* fcc Cu bicrystal with substitutional Mo at its Σ5 (210)[001] symmetric tilt boundary, one molybdenum atom for every 0.14 nm² of grain boundary, elongated normal to it at 0 K with transverse dimensions constrained, 30-site bicrystal of least width 3.6 Å, boundaries separated by 12 Å, strain based on the clean bicrystal's length, positive values tensile: r²SCAN (remark: not fully relaxed) normal component of stress at 27% extension 14.6 GPa
* amorphous InZnO_x (In/Zn = 1/2), O atom (neighbours Zn at 2.05 Å (which has 4 O), In at 2.19 Å (5 O), In at 2.22 Å (6 O), In at 2.30 Å (5 O), Zn at 2.33 Å (5 O)), melt-quench model no. 1, without defects, 1 eV smearing, energy calibration from the experimental ZnO peak position: LAK with a full core hole on r²SCAN geometries (remark: not checked against measurements; a learned potential made the glass) O K-edge σ_abs at peak 1 of 3 1.14 Mb, O K-edge absorption cross section at the 2nd of 3 peaks 0.66 Mb, photoabsorption cross-section σ at the 3rd of 3 O K-edge peaks 0.59 Mb
* reaction Ir(MeCp)(cod)* + O* → Ir(cod)* + cyclo[C(CH3)(O)CHCHCHCH]* on Ir(111) precovered with 5.0 O per nm², 1.61 nm² cell, cod: 1,5-cyclooctadiene: harmonic transition-state theory on r²SCAN+rVV10//rev-vdW-DF2 (remark: the same calculation in rev-vdW-DF2 missed its lab check on clean surfaces' barriers; the barrier may be too high, as the path starts above the reactants' lowest state; the path may rise further; only an estimate, as no saddle converged; may be too fast, as any rise to the separated fragments isn't counted) common logarithm of the rate constant of the forward reaction in s⁻¹ per site, at 200 °C and unit coverages -11.7, common logarithm of the rate constant of the forward reaction in s⁻¹ per site, at 300 °C and unit coverages -7.4, common logarithm of the rate constant of the forward reaction in s⁻¹ per site, at 400 °C and unit coverages -4.3
* cubic ZnS, Na_Zn-Cl_S, charge 0, atom: S with 3 Zn at 2.28 Å and 1 Na at 2.56 Å, 2.6 Å from the defect: r²SCAN ground-state Bader charge of S -1.02 e, defect-induced change in the Bader charge on sulfur -0.08 e